Calculated properties

Compound & Case & Theory & Remark & Energy of the transition state relative to the gas-phase reactant [eV] \\
\hline
N2H4* → NH2NH* + H* on Mo(321) precovered with 1.2 C6H6/nm² & in-plane cell area 1.67 nm² & rev-vdW-DF2 & this method missed its lab check on clean surfaces' barriers; any barrier to entering the layer is left out & -1.22 \\
Ru(acac)2(CO)2* → Ru(acac)2(CO)* + CO* step on ruthenium (0001) bearing 13.2 adsorbed Al atoms per nm² & 1.59 nm² cell, acac: acetylacetonate & r2SCAN+rVV10//rev-vdW-DF2 & the same calculation in rev-vdW-DF2 missed its lab check on clean surfaces' barriers; the barrier may be far too high, as the path may not begin at the reactant's lowest pose; the surface itself rearranges; the search may have missed a lower arrangement of the layer & -2.36 \\
dissociation of adsorbed AlH3(N(CH3)3) into adsorbed AlH3 and adsorbed N(CH3)3 on Rh(111) with 9.9 F nm⁻² preadsorbed & in-plane cell area 1.01 nm² & r2SCAN+rVV10//rev-vdW-DF2 & the same calculation in rev-vdW-DF2 missed its lab check on clean surfaces' barriers; the energy of spin polarization is rev-vdW-DF2's; any barrier to entering the layer is left out; the slab's lower magnetic state isn't used & -1.74 \\
reaction Ir(EtCp)(cod)* → Ir(cod)* + (EtCp)* on Ir(211) precovered with 7.7 CO per nm² & 1.82 nm² cell, cod: 1,5-cyclooctadiene & optB88-vdW//rev-vdW-DF2 & the same calculation in rev-vdW-DF2 missed its lab check on clean surfaces' barriers; any barrier to entering the layer is left out; DFT didn't follow the whole path & -1.09 \\